Simulation summary

2H-tungsten diselenide | GFN1-xTB (tight binding) | G_VRH 40.06 GPa | modulus of elasticity (Hill average) 96.70 GPa | elastic stiffness c11 183.2 GPa | elastic stiffness c12 24.12 GPa | elastic stiffness c13 11.92 GPa; vs expt.: WSe2 (P63/mmc): Young's modulus = 258.6 GPa (monolayer)
europium digermanide (EuGe₂) in P3̄m1 | DFT (PBEsol) | total magnetic moment per atom 2.3 Bohr magnetons per atom
ordered Hf₀.₂₅Zr₀.₅Ti₀.₂₅N in Pmm2, (001) in-plane biaxial strain of +1.5% | DFT (PBEsol) | volume 11 Å³ per atom
NbTi₂N₃ in P3̄m1 | PET-OMat-S (machine-learned potential) | formation energy per atom -1.5 eV/atom
FeTb₂Ge₄ in Cmcm | DFT (PBE) | unit cell dimension a 3.975 Å | b lattice parameter 36.07 Å | unit cell dimension c 3.911 Å
ordered GeS₀.₅Se₀.₂₅Te₀.₂₅ in I4̄m2 | MACE-MPA-0 (machine-learned potential) | volume 23 Å³ per atom
NiZr₆Te₂ in P6̄2m | DFT (PBEsol) | formation energy per atom -0.7 eV/atom
SiCO₄ in P6₃mc | SevenNet-0+D3(BJ) (machine-learned potential) | volume 14 Å³ per atom
Co5Cu in P-6m2, +3% biaxial strain in the (0001) plane | MEAM (force field) | volume 12 Å³ per atom
Ca2AlTaO6 in P4/mmm | DFT (PBEsol) | effective mass of electrons 0.39 mₑ
ordered Ga₀.₇₅Al₀.₂₅P in Amm2, +2% biaxial (001) strain at constant perpendicular cell length | PW91 | effective mass of electrons 0.10 mₑ
SnHfSr₂O₆ in C2/m | HSE06@PBE | computed energy gap 5.9 eV
β-silicon carbide, under +2.4% shear between [001] and [110] | PET-OMat-S+D3(BJ) (machine-learned potential) | strain-induced change in total energy 4.311 meV atom⁻¹ | τ 5.719 GPa
Sn₃NiP₄ in I4̄2m, under 4 GPa | DFT-LDA (remark: doubtful) | mean density of states in a window of roughly ±0.2 eV centred on EF 0.049 states/eV per atom
heazlewoodite (nickel subsulfide) | DFT-LDA | mean density of states in a window of roughly ±0.2 eV centred on EF 0.363 states/eV per atom
LaScO3 in P3m1, at 3 GPa | DFT (PBEsol) | volume strain εV -2.288 %
Sc3YN in Pm-3m | PET-OMat-S (machine-learned potential) | longitudinal sound velocity vl (polycrystalline) 5.090 km/s | polycrystalline transverse sound velocity 2.447 km/s | θD from elastic constants 301.1 K
ordered In₀.₅Ga₀.₅P₀.₅Sb₀.₅ in Pmm2 | PET-OMat-S (machine-learned potential) | G_VRH 27.40 GPa | modulus of elasticity (Hill average) 69.48 GPa
ordered Na₀.₅Li₀.₅NbO₃ in R3, under +1.5% shear between [0001] and [112̄0] | DFT (PBEsol) | avg. NN distance rNN 1.953 Å | shortest O nearest-neighbour distance 1.873 Å | longest O–X distance (X = first-shell neighbor) 2.302 Å
rutile titanium dioxide | B3LYP | computed smallest valence-to-conduction band gap at the same k-point 3.658 eV; vs expt.: smallest direct gap = 3.2 eV (rutile)
AgCoRhNb in Pmmm, +3% biaxial (001) strain at constant perpendicular cell length | DFT (r2SCAN) | mean density of states in a window of roughly ±0.2 eV centred on EF 0.278 states/eV per atom | average band velocity magnitude at EF 3.715 10⁵ m/s | strain-induced change in total energy 36.10 meV atom⁻¹ | average in-plane normal stress (+ tensile, − compressive) 12.75 GPa
TaScBa₂O₆ in Pmm2, (010) in-plane biaxial strain of -3% | DFT (PBEsol) (remark: doubtful) | total (electronic + ionic) dielectric constant 75
B4PAsSb2 in P3m1 | PET-MAD-S 1.6 (machine-learned potential) | G_VRH 101.6 GPa | modulus of elasticity (Hill average) 240.9 GPa | elastic stiffness c11 270.6 GPa | elastic stiffness c12 69.43 GPa | elastic stiffness c13 33.14 GPa | elastic stiffness c33 336.7 GPa
Ba4SbNbS8 in C2/m, +2.4% uniaxial strain along [010], other dimensions held | SevenNet-l3i5 (machine-learned potential) | strain-induced change in total energy 3.074 meV atom⁻¹ | uniaxial stress (+ tensile, − compressive) 1.379 GPa